Relaxed structures from a DFT study of Ir on Ti's site in TiO2 (P42/mnm)

They can include metastable forms, forms that only their symmetry keeps from distorting, and reference structures, such as a clean host or a free molecule. Many lattices were held, and may come from another functional. Learned potentials proposed many of the starting structures, and made any amorphous part.

A supercell with the defect (1 Ir, 96 O and 47 Ti atoms, charge +3, net moment 2 μB), relaxed in HSE06:
144
Lattice="0 9.1924 8.8595 9.1924 0 -8.8595 0 9.1924 -8.8595" pbc="T T T"
O 7.8 7.801 -14.781
O 8.298 5.494 -13.285
O 5.494 8.299 -13.284
O 8.302 10.084 -13.292
Ti 6.923 6.92 -13.246
Ti 9.181 4.599 -11.811
O 7.794 7.793 -11.81
Ti 4.618 9.171 -11.814
O 6.001 10.601 -11.814
O 7.784 12.385 -11.813
O 8.296 5.488 -10.34
Ti 6.893 6.875 -10.319
O 5.489 8.296 -10.339
O 3.689 10.09 -10.327
O 8.302 10.083 -10.335
Ti 6.886 11.51 -10.34
O 5.485 12.9 -10.335
O 8.295 14.696 -10.328
O 7.779 3.195 -8.859
Ti 4.598 4.591 -8.857
O 5.995 5.993 -8.859
O 3.196 7.777 -8.859
O 7.786 7.786 -8.86
Ti 4.602 9.219 -8.859
Ti 9.189 9.192 -8.862
O 6.002 10.6 -8.859
O 7.785 12.384 -8.859
Ti 9.168 13.816 -8.858
O 8.306 0.885 -7.455
O 0.886 8.306 -7.46
Ti 6.828 2.357 -7.391
O 5.484 3.708 -7.384
O 3.71 5.483 -7.384
O 8.296 5.489 -7.379
Ti 2.373 6.831 -7.39
Ti 6.892 6.879 -7.398
O 5.489 8.297 -7.38
O 3.69 10.09 -7.391
O 8.302 10.084 -7.385
Ti 6.888 11.51 -7.38
O 5.485 12.9 -7.384
O 8.296 14.696 -7.391
Ti 2.348 11.536 -7.318
Ti 6.835 16.06 -7.314
O 6.013 1.402 -5.912
O 3.191 3.191 -5.899
O 7.791 3.18 -5.913
Ti 4.6 4.597 -5.86
Ti 9.172 4.605 -5.903
O 1.402 6.013 -5.912
O 6.001 6.001 -5.9
O 3.179 7.79 -5.913
O 7.793 7.794 -5.909
Ti 4.614 9.182 -5.909
O 1.392 10.584 -5.922
O 6 10.601 -5.905
O 3.192 12.385 -5.903
O 7.784 12.386 -5.906
Ti 4.599 13.79 -5.921
O 5.999 15.194 -5.903
Ti 0.001 9.201 -5.783
Ti 6.916 6.927 -4.471
Ti 6.883 2.304 -4.432
O 5.487 3.706 -4.427
O 3.706 5.486 -4.427
O 8.299 5.494 -4.434
Ti 2.298 6.885 -4.438
O 0.89 8.302 -4.434
O 5.495 8.298 -4.435
O 3.698 10.086 -4.425
O 8.302 10.083 -4.428
Ti 2.277 11.466 -4.386
Ti 6.881 11.493 -4.421
O 0.894 12.891 -4.425
O 5.486 12.899 -4.433
O 3.706 14.679 -4.433
Ti 2.302 16.078 -4.426
O 3.193 3.191 -2.957
O 1.408 6 -2.954
O 6 6.001 -2.956
O 3.192 7.784 -2.954
Ti 4.569 9.197 -2.952
O 1.399 10.591 -2.951
O 3.191 12.384 -2.96
Ti 0.015 13.78 -2.955
Ti 4.596 13.791 -3
O 6.001 15.193 -2.959
Ti 4.593 4.599 -2.939
O 7.8 7.801 -2.938
Ti 0.002 9.191 -2.882
O 6.014 10.595 -2.947
O 7.791 12.371 -2.946
O 1.402 15.205 -2.946
O 3.179 16.983 -2.946
Ti 2.356 2.333 -1.543
O 0.897 3.689 -1.469
O 3.707 5.485 -1.475
Ti 2.305 6.875 -1.477
Ti 6.843 6.854 -1.543
O 0.891 8.301 -1.475
O 5.503 8.295 -1.468
O 3.704 10.087 -1.48
Ti 2.294 11.508 -1.461
Ti 6.821 11.555 -1.469
O 0.897 12.896 -1.48
O 5.483 12.901 -1.476
O 3.71 14.675 -1.475
Ti 2.373 16.022 -1.468
O 8.306 10.077 -1.4
O 0.886 17.498 -1.401
O 1.333 1.333 0
O 3.172 3.172 0
Ti 0.024 4.573 0
Ti 4.601 4.599 0
O 1.408 6.001 0
O 6.02 6.019 0
O 3.191 7.785 0
O 7.857 7.859 0.001
Ti 4.591 9.173 -0.002
O 1.406 10.6 0
O 5.997 10.607 0
O 3.197 12.391 0
O 1.414 15.189 0
O 0.897 3.689 1.469
O 3.707 5.485 1.475
Ti 2.309 6.878 1.481
O 0.89 8.302 1.475
O 5.503 8.294 1.468
O 3.704 10.088 1.48
Ti 2.294 11.51 1.46
O 0.896 12.896 1.48
Ti 0.001 9.193 2.878
O 1.409 6.001 2.954
O 3.192 7.784 2.954
Ti 4.569 9.213 2.956
O 1.398 10.592 2.95
Ti 0.003 13.782 2.952
O 0.891 8.302 4.432
O 3.698 10.086 4.425
Ti 2.27 11.471 4.385
O 0.894 12.89 4.426
Ti 0.001 9.195 5.778
O 1.391 10.583 5.923
Ir 0.001 9.191 8.858

A supercell with the defect (1 Ir, 96 O and 47 Ti atoms, charge +3), relaxed in HSE06:
144
Lattice="0 9.1924 8.8595 9.1924 0 -8.8595 0 9.1924 -8.8595" pbc="T T T"
O 7.794 7.793 -14.779
O 8.299 5.495 -13.281
O 5.495 8.298 -13.281
O 8.299 10.086 -13.273
Ti 6.933 6.925 -13.228
Ti 9.178 4.608 -11.81
O 7.793 7.792 -11.802
Ti 4.618 9.172 -11.813
O 5.994 10.602 -11.81
O 7.782 12.391 -11.81
Ti 9.19 9.193 -11.744
O 8.295 5.482 -10.339
Ti 6.884 6.879 -10.314
O 5.484 8.295 -10.339
O 3.678 10.09 -10.326
O 8.3 10.085 -10.331
Ti 6.878 11.505 -10.335
O 5.484 12.901 -10.334
O 8.294 14.707 -10.326
O 7.791 3.181 -8.86
Ti 4.599 4.594 -8.858
O 5.994 5.993 -8.86
O 3.182 7.789 -8.861
O 7.783 7.782 -8.861
Ti 4.589 9.228 -8.858
O 1.282 10.474 -8.857
O 5.995 10.601 -8.861
O 7.784 12.39 -8.86
Ti 9.165 13.814 -8.857
O 7.91 17.103 -8.857
O 8.316 0.875 -7.396
Ti 6.853 2.332 -7.387
O 5.486 3.705 -7.385
O 3.707 5.486 -7.385
O 8.295 5.483 -7.383
Ti 2.349 6.864 -7.388
Ti 6.883 6.883 -7.406
O 0.877 8.316 -7.397
O 5.484 8.296 -7.382
O 3.679 10.091 -7.394
O 8.3 10.085 -7.391
Ti 6.89 11.517 -7.376
O 5.485 12.902 -7.386
O 8.295 14.707 -7.394
Ti 2.365 11.561 -7.293
Ti 6.823 16.029 -7.287
Ti 9.191 9.194 -5.982
O 6.014 1.399 -5.91
O 3.19 3.19 -5.901
O 7.793 3.178 -5.91
Ti 4.597 4.596 -5.886
Ti 9.173 4.614 -5.902
O 1.399 6.013 -5.91
O 6.003 6.002 -5.901
O 3.178 7.792 -5.91
O 7.793 7.793 -5.919
Ti 4.627 9.193 -5.905
O 1.4 10.591 -5.919
O 5.993 10.602 -5.912
O 3.195 12.388 -5.898
O 7.782 12.391 -5.911
Ti 4.595 13.789 -5.902
O 5.996 15.19 -5.897
Ti 0.002 9.193 -5.786
Ti 6.926 6.935 -4.492
Ti 6.892 2.306 -4.429
O 5.487 3.706 -4.427
O 3.707 5.486 -4.427
O 8.299 5.495 -4.439
Ti 2.307 6.897 -4.433
O 0.894 8.298 -4.413
O 5.497 8.298 -4.439
O 3.698 10.087 -4.422
O 8.299 10.086 -4.45
Ti 2.261 11.451 -4.372
Ti 6.894 11.502 -4.418
O 0.894 12.889 -4.422
O 5.486 12.898 -4.434
O 3.706 14.678 -4.433
Ti 2.304 16.087 -4.422
O 3.196 3.194 -2.964
Ti 4.595 4.597 -2.961
O 5.997 5.997 -2.963
O 3.199 7.782 -2.951
Ti 4.57 9.2 -2.95
O 6.015 10.592 -2.951
O 3.19 12.382 -2.96
O 7.794 12.37 -2.952
Ti 0.018 13.774 -2.954
Ti 4.593 13.788 -2.977
O 1.398 15.207 -2.951
O 6.003 15.194 -2.96
O 3.177 16.986 -2.952
O 1.41 5.992 -2.95
O 7.794 7.793 -2.94
O 1.399 10.591 -2.943
Ti 2.37 2.362 -1.571
Ti 6.827 6.831 -1.573
O 0.898 3.677 -1.467
O 3.708 5.483 -1.475
Ti 2.301 6.865 -1.474
O 0.892 8.299 -1.472
O 5.514 8.293 -1.467
O 3.709 10.088 -1.479
O 8.317 10.066 -1.465
Ti 2.305 11.509 -1.457
Ti 6.839 11.521 -1.465
O 0.897 12.9 -1.48
O 5.486 12.897 -1.475
O 3.707 14.678 -1.476
Ti 2.341 16.041 -1.464
O 0.875 17.509 -1.464
O 3.162 3.161 -0.001
Ti 0.017 4.568 0.002
Ti 4.605 4.602 -0.002
O 1.409 5.995 -0.002
O 6.029 6.028 -0.001
O 3.197 7.783 -0.001
Ti 0.003 9.191 -0.003
Ti 4.594 9.155 0.001
O 1.409 10.601 -0.001
O 6.012 10.594 -0.001
O 3.198 12.391 -0.001
O 1.402 15.202 -0.002
O 0.899 3.677 1.465
O 3.708 5.483 1.473
Ti 2.31 6.873 1.484
O 0.892 8.299 1.469
O 5.514 8.292 1.464
O 3.709 10.089 1.477
Ti 2.307 11.507 1.452
O 0.898 12.901 1.477
O 1.41 5.993 2.948
O 3.199 7.782 2.948
O 1.399 10.591 2.941
Ti 4.576 9.212 2.958
Ti 0.025 13.784 2.955
O 0.894 8.298 4.41
O 3.697 10.086 4.42
Ti 2.26 11.455 4.367
O 0.895 12.889 4.42
Ti 0.001 9.194 5.779
O 1.399 10.591 5.919
Ir 0.001 9.191 8.857
